{"formula": "Rb2TeSe4", "sg": "C2/m", "case": "conduction electrons", "xc": "r2SCAN + SOC", "remark": "The undoped crystal's own electrons and holes change the coefficient by 10 μV/K or more up to 10¹⁸ per cm³ at 900 K, and the second set's often at heavier doping and lower temperature too. Those values hang on the gap, and on giving electrons and holes the same relaxation time. r2SCAN usually makes a gap too narrow. HSE06 gives these bands a gap of 1.62 eV", "highest power factor over relaxation time (300 K) [×10¹⁰ W/(m K² s)]": 14, "highest power factor over relaxation time (600 K) [×10¹⁰ W/(m K² s)]": 41, "highest power factor over relaxation time (900 K) [×10¹⁰ W/(m K² s)]": 64}
{"formula": "barium metavanadate", "sg": "P-31m", "case": "conduction electrons", "xc": "r2SCAN + SOC", "highest power factor over relaxation time (300 K) [×10¹⁰ W/(m K² s)]": 20, "highest power factor over relaxation time (600 K) [×10¹⁰ W/(m K² s)]": 37, "highest power factor over relaxation time (900 K) [×10¹⁰ W/(m K² s)]": 46}
{"formula": "Ti3Sn7O20", "sg": "Cmmm", "case": "holes", "xc": "r2SCAN + SOC", "highest power factor over relaxation time (300 K) [×10¹⁰ W/(m K² s)]": 4.1, "highest power factor over relaxation time (600 K) [×10¹⁰ W/(m K² s)]": 11, "highest power factor over relaxation time (900 K) [×10¹⁰ W/(m K² s)]": 18}
{"formula": "potassium peroxide", "sg": "Cmce", "case": "conduction electrons", "xc": "HSE06 + SOC", "highest power factor over relaxation time (300 K) [×10¹⁰ W/(m K² s)]": 9.1, "highest power factor over relaxation time (600 K) [×10¹⁰ W/(m K² s)]": 22, "highest power factor over relaxation time (900 K) [×10¹⁰ W/(m K² s)]": 36}